First-principles data

- α-LiAlO2 (R-3m): mBJ electron effective mass 0.58 electron masses
- β-SiC, uniaxially strained by -0.75% along [110]: PW91 electron effective mass 0.29 electron masses; vs experimental value: unstrained SiC (zincblende, F-43m): electron mass = 0.31 m_e
- Pb2ZrTiO6 (Pmm2, No. 25), biaxially strained by +0.8% in the (001) plane: WC (remark: doubtful) electron effective mass 0.97 electron masses
- MgZnO2 (R-3m), +1.2% uniaxial strain along [0001]: r²SCAN electron effective mass 0.28 electron masses